r2SCAN+SOC run on ZrTe (P-6m2), Sc substituting for Zr, 1 in 18 (remark: doubtful: it includes the strain energy of another functional's geometry) finished: substitution energy = -0.5 eV
rVV10 run on Zr2Si (dizirconium silicide) (I4/mcm), niobium on the zirconium site, 1 out of 16 (remark: doubtful: it includes the strain energy of another functional's geometry) finished: substitution energy = 0.3 eV
LDA run on ScAu2Al (Fm-3m), lead on the aluminum site, 1 out of 8 (remark: doubtful: it includes the strain energy of another functional's geometry) finished: substitution energy = 1.2 eV
HSE06 run on B2 CoAl (Pm-3m), Cu substituting for Co, 1 in 16 finished: substitution energy = 1.2 eV
r2SCAN+SOC run on Pd2Ge (P31m), Bi substituting for Pd (11-fold site), 1 in 18 (remark: doubtful: it includes the strain energy of another functional's geometry) finished: substitution energy = 2.4 eV
r2SCAN-L run on Co3Ni5Ge8 (Pm), antimony on the germanium site (site 2 of 8), 1 out of 16 (remark: doubtful: it includes the strain energy of another functional's geometry) finished: substitution energy = 0.3 eV
LDA run on AgSe2O5 (P-1), zinc on the silver site, 1 out of 4 (remark: doubtful: it includes the strain energy of another functional's geometry) finished: substitution energy = -2.6 eV
GGA-PBEsol run on MnAu2 (Pnma), molybdenum on the manganese site, 1 out of 8 finished: substitution energy = 1.0 eV
GGA-PBEsol run on cinnabar-type mercury(II) telluride, vanadium on the mercury site, 1 out of 12 finished: substitution energy = 0.6 eV
r²SCAN run on ordered Ta0.5Nb0.5MoC (P3m1), scandium on the tantalum site, 1 out of 4 finished: substitution energy = 0.0 eV
optB88-vdW run on LaPdP (P63/mmc), Ag substituting for Pd, 1 in 8 (remark: doubtful: it includes the strain energy of another functional's geometry) finished: substitution energy = 1.5 eV
r2SCAN+D3(BJ) run on ordered Hf0.5Ti0.5Ge0.25Si1.75 (C2), arsenic on the germanium site, 1 out of 4 finished: substitution energy = -0.5 eV